Calculated properties

r2SCAN+rVV10 run on wurtzite GaN alloyed with Nd at 16.7% of the cation sites, zero stress, one Ga40Nd8N48 special quasirandom structure (SQS) finished: (Z*_11 + Z*_22)/2 of Ga, mean, with axis 3 along c = 2.70 e, mean Z*_∥(Ga), parallel to c = 2.79 e, (Z*_11 + Z*_22)/2 of Nd, mean, with axis 3 along c = 3.48 e, mean Z*_∥(Nd), parallel to c = 3.72 e, (Z*_11 + Z*_22)/2 of N, mean, with axis 3 along c = -2.83 e, mean Z*_∥(N), parallel to c = -2.95 e